Calculated properties

the gas-phase dissociative electron attachment e⁻ + HfF4(NCMe) → HfF3(NCMe)⁻ + F (NCMe: acetonitrile) was studied in B2GP-PLYP-D3(BJ)//ωB97X-D3(BJ) (remark: not checked against measurements), where its minimum energy thermochemically required for the reaction at 0 K equals 5.46 eV.

the reaction HSO2(g) + e⁻ → SO2⁺(g) + H(g) + 2e⁻ was studied in ωB97M-V//ωB97X-D3(BJ) (remark: not checked against measurements), where its minimum energy thermochemically required for the reaction at 0 K equals 13.09 eV.

Within ωB97M-V//ωB97X-D3(BJ), the gas-phase dissociative electron attachment e⁻ + Ir(EtCp)(cod) → Ir(cod)⁻ + EtCp (cod: 1,5-cyclooctadiene) (remark: not checked against measurements) is found to have a minimum energy thermochemically required for the reaction at 0 K of 4.74 eV.

dissociative electron capture by gaseous GeClI2 to give GeClI + I⁻ was studied in PBE0-D3(BJ)//ωB97X-D3(BJ) (remark: not checked against measurements), where its minimum energy thermochemically required for the reaction at 0 K equals -1.87 eV.

the gas-phase ion-pair formation e⁻ + SnCl2(NEt2) → SnCl2⁻ + NEt2⁺ (rearranged) + e⁻ was studied in B2GP-PLYP-D3(BJ)//ωB97X-D3(BJ) (remark: not checked against measurements), where its minimum energy thermochemically required for the reaction at 0 K equals 4.59 eV.

Within CCSD(T)//ωB97X-D3(BJ), the gas-phase dissociative electron attachment e⁻ + SbEtCl2 → SbCl2⁻ + C2H5 (remark: not checked against measurements; a ground state's spin is unsure) is found to have a minimum energy thermochemically required for the reaction at 0 K of 0.53 eV.

the gas-phase dissociative ionization e⁻ + Si(allyl)(OMe)3 → Si(OMe)3 + allyl⁺ + 2 e⁻ was studied in r2SCAN-D4//ωB97X-D3(BJ) (remark: not checked against measurements), where its minimum energy thermochemically required for the reaction at 0 K equals 11.34 eV.

the gas-phase dissociative electron attachment e⁻ + InH2Ph → InHPh + H⁻ was studied in B2GP-PLYP-D3(BJ)//ωB97X-D3(BJ) (remark: not checked against measurements), where its minimum energy thermochemically required for the reaction at 0 K equals 2.45 eV.

Within CCSD(T)//ωB97X-D3(BJ), the gas-phase dissociative electron attachment e⁻ + PtHMe3 → PtHMe2⁻ + CH3 (remark: not checked against measurements) is found to have a minimum energy thermochemically required for the reaction at 0 K of -0.30 eV.

the gas-phase dissociative ionization e⁻ + RuCl2Br2 → RuClBr2⁺ + Cl + 2 e⁻ was studied in ωB97M-V//ωB97X-D3(BJ) (remark: not checked against measurements; a ground state's spin is unsure), where its minimum energy thermochemically required for the reaction at 0 K equals 11.84 eV.

dissociative electron capture by gaseous WF2Cl3 to give WFCl3⁻ and atomic fluorine was studied in PBE0-D3(BJ)//ωB97X-D3(BJ) (remark: not checked against measurements), where its minimum energy thermochemically required for the reaction at 0 K equals 2.31 eV.

the gas-phase dissociative ionization e⁻ + BMe2(NMe3) → BMe(NMe3) + CH3⁺ + 2 e⁻ was studied in ωB97M-V//ωB97X-D3(BJ) (remark: not checked against measurements), where its minimum energy thermochemically required for the reaction at 0 K equals 13.35 eV.

dissociative electron capture by gaseous Sb(CF3)Cl2 to give Sb(CF3)Cl + Cl⁻ was studied in CCSD(T)//ωB97X-D3(BJ) (remark: not checked against measurements), where its minimum energy thermochemically required for the reaction at 0 K equals -0.20 eV.

the gas-phase dissociative ionization e⁻ + PH(iPr) → PH⁺ + iPr + 2 e⁻ was studied in PBE0-D3(BJ)//ωB97X-D3(BJ) (remark: not checked against measurements), where its minimum energy thermochemically required for the reaction at 0 K equals 12.85 eV.

the gas-phase ion-pair formation e⁻ + Ru(PMe3) → Ru⁻ + PMe3⁺ + e⁻ was studied in PBE0-D3(BJ)//ωB97X-D3(BJ) (remark: not checked against measurements; an atom's spin-orbit lowering may be too small), where its minimum energy thermochemically required for the reaction at 0 K equals 8.27 eV.

Within PBE0-D3(BJ)//ωB97X-D3(BJ), the gas-phase dissociative electron attachment e⁻ + SiCl(OEt) → SiCl⁻ + OEt (remark: not checked against measurements; a structure keeps a stray imaginary mode) is found to have a minimum energy thermochemically required for the reaction at 0 K of 3.24 eV.

the gas-phase electron-impact dissociative ionization Al(SiCl3)Cl2 + e⁻ → Cl⁺ + Al(SiCl3)Cl + 2e⁻ was studied in B2GP-PLYP-D3(BJ)//ωB97X-D3(BJ) (remark: not checked against measurements), where its minimum energy thermochemically required for the reaction at 0 K equals 17.75 eV.

Within ωB97M-V//ωB97X-D3(BJ), the gas-phase dissociative ionization e⁻ + AlMe3(AsH3) → AlMe3 + AsH3⁺ + 2 e⁻ (remark: not checked against measurements) is found to have a minimum energy thermochemically required for the reaction at 0 K of 10.01 eV.

Within r2SCAN-D4//ωB97X-D3(BJ), the gas-phase dissociative ionization e⁻ + FeCp(OH) → Fe(OH)⁺ + Cp + 2 e⁻ (remark: not checked against measurements) is found to have a minimum energy thermochemically required for the reaction at 0 K of 11.24 eV.

the gas-phase dissociative electron attachment e⁻ + ScCl2(NHMe) → ScCl2 + NHMe⁻ was studied in B2GP-PLYP-D3(BJ)//ωB97X-D3(BJ) (remark: not checked against measurements), where its minimum energy thermochemically required for the reaction at 0 K equals 3.93 eV.

Within PBE0-D3(BJ)//ωB97X-D3(BJ), the gas-phase dissociative electron attachment e⁻ + MoO2Cl(OMe) → MoO2Cl⁻ + OCH3 (remark: not checked against measurements; a ground state's spin is unsure) is found to have a minimum energy thermochemically required for the reaction at 0 K of 1.58 eV.

Within B2GP-PLYP-D3(BJ)//ωB97X-D3(BJ), the gas-phase DEA pathway of BH2(NCO) with BH2⁻ as the ionic fragment and NCO as the neutral fragment (remark: not checked against measurements; a ground state's spin is unsure) is found to have a minimum energy thermochemically required for the reaction at 0 K of 5.81 eV.

Within PBE0-D3(BJ)//ωB97X-D3(BJ), the gas-phase electron-impact dissociative ionization NbF4Cl + e⁻ → F⁺ + NbF3Cl + 2e⁻ (remark: not checked against measurements) is found to have a minimum energy thermochemically required for the reaction at 0 K of 22.42 eV.

the gas-phase dissociative electron attachment e⁻ + Mo(EtCp)2H2 → Mo(EtCp)H2⁻ + EtCp was studied in ωB97M-V//ωB97X-D3(BJ) (remark: not checked against measurements; the double hybrid and the other functionals disagree; a ground state's spin is unsure), where its minimum energy thermochemically required for the reaction at 0 K equals 3.84 eV.

the gas-phase dissociative electron attachment e⁻ + Mo(NtBu)2H2 → Mo(NtBu)H2 + NtBu⁻ was studied in r2SCAN-D4//ωB97X-D3(BJ) (remark: not checked against measurements; the double hybrid and the other functionals disagree), where its minimum energy thermochemically required for the reaction at 0 K equals 4.78 eV.

Within ωB97M-V//ωB97X-D3(BJ), dissociative electron attachment to gas-phase W(PF3)2 forming PF3⁻ and W(PF3) (remark: not checked against measurements; a ground state's spin is unsure) is found to have a minimum energy thermochemically required for the reaction at 0 K of 2.03 eV.

the formation of the Re(OH)2⁺/OH⁻ ion pair in electron collisions with free Re(OH)3 molecules was studied in ωB97M-V//ωB97X-D3(BJ) (remark: not checked against measurements; includes a large, rough spin-orbit shift; a ground state's spin is unsure), where its minimum energy thermochemically required for the reaction at 0 K equals 9.91 eV.

the formation of the GeCl⁺/OH⁻ ion pair in electron collisions with free GeCl(OH) molecules was studied in r2SCAN-D4//ωB97X-D3(BJ) (remark: not checked against measurements), where its minimum energy thermochemically required for the reaction at 0 K equals 10.25 eV.

the gas-phase ion-pair formation e⁻ + MgI(OH) → MgI⁺ + OH⁻ + e⁻ was studied in ωB97M-V//ωB97X-D3(BJ) (remark: not checked against measurements), where its minimum energy thermochemically required for the reaction at 0 K equals 10.28 eV.

gas-phase AsH3⁺ formation via e⁻ + AlCl3(AsH3) → AlCl3 + AsH3⁺ + 2e⁻ was studied in r2SCAN-D4//ωB97X-D3(BJ) (remark: not checked against measurements), where its minimum energy thermochemically required for the reaction at 0 K equals 10.35 eV.

the gas-phase dissociative ionization e⁻ + ZnMe(OtBu) → ZnMe + OtBu⁺ (rearranged) + 2 e⁻ was studied in r2SCAN-D4//ωB97X-D3(BJ) (remark: not checked against measurements), where its minimum energy thermochemically required for the reaction at 0 K equals 9.61 eV.

the gas-phase dissociative electron attachment e⁻ + tBuCl → CH3CClCH3 + CH3⁻ (parent molecule: tert-butyl chloride) was studied in ωB97M-V//ωB97X-D3(BJ) (remark: not checked against measurements), where its minimum energy thermochemically required for the reaction at 0 K equals 3.64 eV.